Simulation summary

| formula | space group | system | theory | calculated band-gap energy [eV] |
|---|---|---|---|---|
| Ti2PbC | P63/mmc | +1.5% biaxial strain in the (0001) plane | PBEsol | 0.00 |